Calculated properties

HSE06 run on C-type thulium disilicate (remark: 4f levels left out) finished: theoretical min. direct gap = 6.64 eV